SrW2S6 [C2/m] by r²SCAN => unit-cell parameter a 6.002 Å, lattice parameter b 10.64 Å, lattice parameter c 6.770 Å, mass per unit volume 5.009 g/cm3, mean nearest-neighbour (NN) spacing 2.400 Å, average distance from W to its 7 nearest neighbors 2.468 Å
Zr3RhCu2Al3 [P-62m] by HSE06 => ΔH_f -0.7 eV per atom
Zr3Ta3SiGe2 [P-6] by HISS => calculated band gap E_g 0.0 eV
SrZnGa [P63/mmc] by LDA => density of electronic states g(E) within roughly 0.4 eV on either side of the Fermi level 0.633 states/eV per atom
V2Mn3Ru3 [R3m], neutral missing Mn atom (Va_Mn) (next to 3 Mn, 5 Ru and 6 V), 32-atom cell, chemical potentials of the pure elements by r2SCAN+rVV10 (remark: doubtful) => ΔE_f 1.7 eV
Y5Si3 [P63/mcm], La substituting for Y (8-fold site), 1 in 20 by r2SCAN-L => density of electronic states g(E) within roughly 0.4 eV on either side of the Fermi level 0.608 states/eV per atom
TiPdCuIn [F-43m], (110) surface, 4.4 Å film by r²SCAN => calculated band gap E_g 0.0 eV
ZnGeO3 [Ibam] by GGA-PBEsol => ΔH_f -1.6 eV per atom
Ca5Zn3 [Fmmm], substitutional Ni impurity at the Zn site (NiZn) (8-fold site), 1 in every 12 substituted by OFR2 => density of electronic states g(E) within roughly 0.4 eV on either side of the Fermi level 0.825 states/eV per atom
Sr2Ca3IrPd [P-1] by PET-MAD-S 1.6 (machine-learned potential) => bulk elastic modulus 28 GPa
CaMg3 [P63/mmc], substitutional Hf impurity at the Ca site (HfCa), 1 in every 12 substituted by SOGGA => ΔE_sub 1.2 eV
TaAgS2 [P63/mmc], neutral missing Ag atom (VAg), 32-atom cell, chemical potentials of the pure elements by HSE06 (remark: doubtful: it includes the strain energy of another functional's geometry) => ΔE_f 0.0 eV
NbIr3Si2 [P4/mmm] by GGA-PBEsol => density of electronic states g(E) within roughly 0.4 eV on either side of the Fermi level 0.533 states/eV per atom
SrCa2Ir [Cmcm], neutral Sr-on-Ca antisite (SrCa), 24-atom cell, chemical potentials of the pure elements by LDA (remark: doubtful: it includes the strain energy of another functional's geometry) => ΔE_f 0.1 eV
Ba3Au2Ge4 [C2/m], neutral Ge-on-Au antisite (GeAu), 27-atom supercell by r²SCAN => density of electronic states g(E) within roughly 0.4 eV on either side of the Fermi level 0.431 states/eV per atom
Si5Ge3O16 [P1] by SevenNet-l3i5+D3(BJ) (machine-learned potential) => ΔH_f -2.4 eV per atom
Na2LiCoH6 [P-3m1], (11-20) face, slab thickness = 5.0 Å by HSE06 => EA 1.5 eV
Mo2C [Pnnm], neutral missing C atom (VC), 24-atom supercell by r²SCAN => mean outward relaxation of the nearest neighbours around the defect -0.041 Å, maximum displacement of a host atom from its unrelaxed position 0.060 Å
CdHgS2 [P3m1], (11-20) face, slab thickness = 6.2 Å by GGA-PBEsol => γ_surf 0.3 J m⁻²
Zr3PdCu2Al3 [P31m], neutral Zr-on-Al antisite (ZrAl), 27-atom cell, chemical potentials of the pure elements by HSE06 (remark: doubtful: it includes the strain energy of another functional's geometry) => ΔE_f 2.3 eV
Ca2AlBiO6 [P21/c] by GGA-PBEsol => V/N 12 Å³/atom
Hf5CuZn4 [P4/mmm], (110) face, slab thickness = 9.2 Å by HSE06 => calculated band gap E_g 0.0 eV
Au3Cu3Ga [P63/m], (0001) face, slab thickness = 11.2 Å by r²SCAN => mean nearest-neighbour (NN) spacing 2.593 Å, slab thickness d between the centres of the outermost atoms 9.255 Å, min. internuclear distance 2.557 Å
TiPd2Sn, (110) film, approximately 9 Å thick, with Pt on the outermost Pd sites by HSE06 => density of electronic states g(E) within roughly 0.2 eV on either side of the Fermi level 0.481 states/eV per atom
In4AlAsSb4 [P1], substitutional Ga impurity at the In site (GaIn) (site 4 of 4), 1 in every 12 substituted by HSE06 (remark: doubtful: it includes the strain energy of another functional's geometry) => ΔE_sub -0.1 eV
HfIr4Al3 [P4/mmm], neutral missing Hf atom (VHf), 32-atom supercell by r2SCAN+SOC => density of electronic states g(E) within roughly 0.4 eV on either side of the Fermi level 0.283 states/eV per atom
MoPd6Zn [P4/mmm], neutral Mo-on-Zn antisite, 32-atom cell by GAM => density of electronic states g(E) within roughly 0.4 eV on either side of the Fermi level 0.868 states/eV per atom
ScTeSe [Cmcm] by HSE06 => density of electronic states g(E) within roughly 0.2 eV on either side of the Fermi level 0.149 states/eV per atom
CuAl5 [Pmmm], (110) face, slab thickness = 4.5 Å by LDA (remark: doubtful: it includes the strain energy of another functional's geometry) => γ_surf 1.0 J m⁻²
Ti3Pd5 [P4/mmm], substitutional As impurity at the Ti site (AsTi) (next to 10 Pd and 4 Ti), 1 in every 12 substituted by r²SCAN => unit-cell parameter a 3.270 Å, lattice parameter c 11.52 Å, average of the 14 shortest interatomic distances from the doping site 2.906 Å, per-atom volume change ΔV/V_0 -0.044 %
Li5ReO6 [C2/m] by HSE06 => calculated maximum bandgap in the neighbourhood of the Fermi energy 3.732 eV, calculated electronic gap between occupied and empty levels 3.732 eV
MnAu8Cu2, (110) film, about 8 Å thick, orientation given in the ordered crystal's axes, with mercury in place of the outermost gold by WC => magnetic moment 0.4 μB per atom